Calculated properties

Task: estimate the r²SCAN+rVV10 result for LuCuO₂ in R-3m.
Answer: computed band gap E_g 2.75 eV

Q: What does r2SCAN give for CaAg3Ga2 in Cmmm (+2% biaxial strain in the (001) plane) (remark: doubtful)?
A: The lowest zone-centre optic mode frequency (negative when imaginary) is 51.66 cm-1.

Task: estimate the HSE06 result for ordered Sn₀.₆Ge₀.₄S₂ in P-3m1.
Answer: computed band gap E_g 1.21 eV

Q: What does PBEsol give for ordered In₀.₇₅Al₀.₂₅P in Pmm2?
A: The atomic volume is 24.0 Å3/atom.

Q: What does SevenNet-l3i5+D3(BJ) (machine-learned potential) give for Cs₂Li₂SnO₄ in C2/m?
A: The lowest zone-centre optic mode frequency (negative when imaginary) is 54.45 cm-1.

Task: estimate the PBEsol result for CaZrN₂ in R-3m (at 4.5 GPa).
Answer: atomic volume 12.7 Å3/atom

Q: What does SG4 give for Sc₂CuIn in P4/mmm?
A: The lowest zone-centre optic mode frequency (negative when imaginary) is 108.5 cm-1.

Q: What does r2SCAN give for Sr₂Cu₃Ge in R-3m?
A: The ρλ product along [001] is 10.11 10⁻¹⁶ Ω m².